Computed values

| crystal | symmetry | case | functional | remark | result |
|---|---|---|---|---|---|
| HF-induced splitting of Si(CH$_{3}$)(OH)$_{2}$-NHSiH$_{3}$ (SiCN model cluster) at its Si–N bond with H$_{3}$O⁺ as co-reactant under aqueous conditions | - | reactants plus 3 explicit H2O, preformed etchant complex conc. 1 M, associative mechanism | PBE0-D3(BJ)/SMD//B3LYP-D4 | this method missed its lab check; the change with temperature is unreliable; ωB97M-V's Si-N barriers are far below those from measured etch rates | log10 of the reaction rate per bond in 1/s from the Eyring equation at 80 °C with the preassociated etchant complex at 1 M 7.5 |
| initially bare α-Al$_{2}$O$_{3}$(0001) slab carrying 10.2 adsorbed HF per nm² | - | lateral cell area of 1.37 nm² | r²SCAN+rVV10 | a rebuilt layer, which a real surface needn't reach | mean QTAIM (Bader) atomic charge in the starting surface, surface Al subsequently bonded to 1 added F 2.59 e; avg. Bader partial charge, surface Al carrying 1 added F, after modification 2.60 e; average initial length of the Al–O back bonds left unbroken by the modification, for surface Al atoms that bond to 1 added F 1.882 Å; mean bond distance from surface Al carrying 1 added F to its back-bonded O neighbours, intact bonds, after modification 1.886 Å |
| electron-attachment-induced PF$_{3}$ loss from gas-phase W(PF$_{3}$)$_{3}$ giving W(PF$_{3}$)$_{2}$⁻ | - | - | PBE0-D3(BJ)//ωB97X-D3(BJ) | not checked against measurements | 0 K thermochemical limit for the reaction 0.92 eV |
| third transition state in the aqueous cleavage of the Si-N bond of Si(OH)3-NH2 (a cluster model of silicon nitride) by water | - | 4 further explicit waters, in pure water, associative path; at this point: Si-N breaks | ωB97M-V/SMD//B3LYP-D4 | - | Si-N Wiberg bond order (bond to the leaving group) 0.13; intrinsic atomic orbital (IAO) charge on the Si center 1.91 e; partial charge on the leaving nitrogen from intrinsic atomic orbital analysis -0.83 e |
| Lu$_{2}$Zn$_{17}$ | R$\bar{3}$m | r2SCAN-relaxed structure | hybrid DFT (HSE06) | - | ⟨v$_{F}$⟩ 8.70 ×10⁵ m/s |
| gas-phase reaction SEt → S + Et | - | - | a collision-limit estimate on PBE0-D3(BJ) | not checked against measurements | common logarithm of an upper bound on the high-pressure-limit rate constant in s⁻¹ at 200 °C -16.3; common logarithm of an upper bound on the high-pressure-limit rate constant in s⁻¹ at 300 °C -10.4; common logarithm of an upper bound on the high-pressure-limit rate constant in s⁻¹ at 400 °C -6.3 |
| TiF$_{4}$* + AlI$_{3}$* → AlFI$_{3}$* + TiF$_{3}$* step on the (110) surface of Al$_{3}$Ti with Al termination | - | - | rev-vdW-DF2 | this method puts whole depositions too far uphill | reaction energy relative to isolated adsorbed species, without coadsorbate interactions 1.35 eV |
| p(2×2)-O/Ir(111) (0.25 ML, fcc hollow) | - | surface Ir atom (bonded to 9 Ir, and to N of the adsorbate; 1.1 Å below the adsorbate-free surface's top heavy atom) beside reacted SiH(NMe2)3 (rearranged), coverage 0.98 × 10¹⁴ cm⁻² | r²SCAN ΔSCF on r²SCAN+rVV10 geometries | its lab check passed, but had no case like this; other products may be lower | binding energy E$_{b}$ of the iridium 4f7/2 level with respect to the Fermi energy after calibration to one experimental line 60.65 eV; Ir 4f7/2 relative binding energy (substrate line set to zero) -0.16 eV; initial-state contribution to the Ir 4f7/2 core-level shift relative to the substrate peak -0.20 eV; relaxation contribution to the Ir 4f7/2 chemical shift with respect to the substrate peak 0.04 eV |
| polar orthorhombic (Pca21) ZrO2 with Se on 6.25% of the anion sites | - | no applied stress, Zr$_{32}$O$_{60}$Se$_{4}$ model cell, single-domain crystal, axis convention: 1 the longest axis, 3 parallel to P on the fluorite-referenced branch | r²SCAN+rVV10 | - | e33^clamped-ion 0.43 C m⁻²; e33^int -2.44 C m⁻²; elastic stiffness coefficient C33, clamped-ion contribution 373 GPa |
| bare Pt(111) following oxygen adsorption, 5.0 × 10¹⁴ cm⁻² O added | - | reaction 1/2 O2(g) → O(surface), lateral cell area of 0.80 nm² | r²SCAN+rVV10 | this method missed its lab check; r2SCAN+rVV10's magnetism here may be an artefact | mean ΔE$_{rxn}$ from zero up to this coverage -1.22 eV; average ΔE of reaction over the coverage range from 3.7 per nm² to the present coverage -0.83 eV |
| BaZn2 | C2/c | r2SCAN structure, axes c < b < a | LAK | in the main functional it relaxed into a higher symmetry | resistivity times electron mean free path (same λ for all states, from the directional mean of the conductivity) 21.7 ×10⁻¹⁶ Ω m² |
| CaZrO$_{3}$ crystallized in a perovskite lattice | - | coherent (110) layer, biaxial misfit strain u$_{m}$ = +2%, Pnma phase | DFT (LDA) | not checked against measurements | deformation energy vs. the unstressed lattice 23.3 meV per formula unit; average in-plane normal stress (positive in tension) 3.3 GPa |
| bare Mo(110) | - | C atom (bonded to 2 H and C, and to 2 Mo of the surface) of intact adsorbed C2H4, coverage 0.89 per nm² | r²SCAN on r²SCAN+rVV10 geometries | at best metastable, as a reacted form is lower | Bader charge on C in the ground state -0.43 e; q$_{Bader}$(C) with the core hole (hole charge included) -1.21 e; ΔN$_{Bader}$ of the adsorbate (core-hole state minus ground state, overestimates charge transfer) 0.70 |
| alpha-SnO | P4/nmm | vacancy of O next to a vacancy of Sn, charge 0, atom: O with 3 Sn at 2.09 to 2.13 Å, 2.5 Å from the defect | HSE06 ΔSCF on r²SCAN geometries | such values missed their lab check | ΔBE(O 1s) vs. defect-free bulk -0.37 eV |
| amorphous SiO$_{2}$ with 4.1 OH per 100 Å² of surface | - | Mo(CO)6 adsorbed on a full inhibitor layer of benzotriazole (bound by benzotriazole + OH* → C6H4N3* + H2O; 2.1 per nm²), less one molecule per cell,, lateral cell area: 1.45 nm² | rev-vdW-DF2//r²SCAN+rVV10 | not checked against measurements; one patch of a glass that a learned potential made; the reference layer relaxed to a lower form; the slab has a lower form | molecular adsorption energy (negative if bound) -0.50 eV |
| gaseous Hf(SiCl3)Cl3 | - | name: trichloro(trichlorosilyl)hafnium | binary-encounter-Bethe (BEB) theory on Hartree-Fock orbitals with an ωB97M-V threshold | not checked against measurements; Hartree-Fock's electronic state may differ from DFT's | 10 eV total electron ionisation (EI) cross-section 0.0116 Å²; 12 eV total electron ionisation (EI) cross-section 0.337 Å²; 15 eV total electron ionisation (EI) cross-section 2.09 Å²; 20 eV total electron ionisation (EI) cross-section 8.09 Å²; 30 eV total electron ionisation (EI) cross-section 16.0 Å²; 50 eV total electron ionisation (EI) cross-section 22.3 Å² |
| 5-layer stack of MoS2 in AbA CaC BcB CbC BaB stacking | - | atomic planes listed from the bottom, A/B/C for anions and a/b/c for cations | r²SCAN+rVV10 | not checked against measurements | electrostatic potential offset of layer 2 relative to layer 1 (averaged over each layer's atoms, layers labelled from the bottom) 62.7 mV; interlayer electron transfer from layer 1 up to layer 2 -1.79 ×10¹² cm⁻²; electrostatic potential offset of layer 3 relative to layer 2 (averaged over each layer's atoms, layers labelled from the bottom) 55.6 mV; interlayer electron transfer from layer 2 up to layer 3 -1.76 ×10¹² cm⁻²; electrostatic potential offset of layer 4 relative to layer 3 (averaged over each layer's atoms, layers labelled from the bottom) -0.3 mV; interlayer electron transfer from layer 3 up to layer 4 0.00 ×10¹² cm⁻² |
| reactant-side complex (gas-phase ligand exchange, RhH(CO)₄ + AlCl₃ → RhCl(CO)₄ + AlHCl₂) | - | spin multiplicity 1 | ωB97X-D3(BJ) | - | entropy with respect to the infinitely separated reactants (298 K, 1 bar) -165.1 J/(mol K); bond length d_Rh–Al of the additional bond between the two reacting species 2.60 Å; bond order (Mayer) of the additional Rh···Al bonding interaction between the reactants 0.32; Hirshfeld fragment charge (first reactant) 0.48 e |
| subsurface H interstitial in IrAl(110) (Al/Ir termination) | - | 2.0 H nm⁻², minimum-energy subsurface site no deeper than 2.15 Å | rev-vdW-DF2 | - | ν$_{min}$(H) (lowest of 3 modes, fixed host) 861 cm-1; second lowest of the three H normal-mode frequencies in a rigid host 988 cm-1; H local vibrational mode (LVM) frequency, highest of three, host frozen 1274 cm-1 |
| gaseous FeH(CO)2 | - | name: dicarbonylhydridoiron | r²SCAN-D4//ωB97X-D3(BJ) | not checked against measurements; a ground state's spin is unsure | vertical IP 8.23 eV; electron affinity at the fixed neutral geometry 1.61 eV; adiabatic electron affinity (AEA) 2.19 eV |
| YCuAs$_{2}$ | P4/nmm | r2SCAN-relaxed structure | r²SCAN + Boltzmann transport with a constant mean free path | this method missed its lab check; the mean Hall coefficient's sign depends on the scattering that is assumed; the bands' parts of the mean Hall coefficient nearly cancel, so unequal scattering could change even its sign; so anisotropic that a polycrystal's value can lie far from the mean; numerically unsure, as it hardly conducts in one direction | ordinary R$_{H}$ at 295 K (H ∥ a, low-field limit, negative if electron-like) 0.247 ×10⁻¹⁰ m³/C; low-field ordinary Hall coeff. (295 K, B ∥ c, n-type negative) 2.30 ×10⁻¹⁰ m³/C; ordinary ⟨R$_{H}$⟩ (295 K, B → 0, orientation average) 0.933 ×10⁻¹⁰ m³/C |
| 5-atom Cu cluster on Ru(0001), with a full layer of H in fcc hollows | - | most stable cluster geometry obtained, surface reaction not included | r²SCAN+rVV10 | this method missed its lab check; rests on an intact structure that is metastable against reacting with the surface | single-atom removal energy, referenced to an isolated adatom on the surface 0.67 eV; dissociation energy into adsorbed 3-atom and 2-atom clusters 0.68 eV |
| polar o-Hf$_{0.5}$Zr$_{0.5}$O$_{2}$ with 3.12% of the cations replaced by Sr and 1.56% of the O sites left vacant as compensation | - | (111)-oriented film, ε = -3% (biaxial), one Zr$_{16}$Hf$_{15}$SrO$_{63}$ special quasirandom structure, monodomain, x1 along the long cell axis, x3 along P referenced to fluorite | DFT-PBEsol | not checked against measurements | d33,f (clamped film, out-of-plane) -5.70 pm/V |
| gaseous BMe3(NCMe) | - | name: (acetonitrile)trimethylboron | ωB97X-D3(BJ) | - | zero-point vibrational energy 4.442 eV |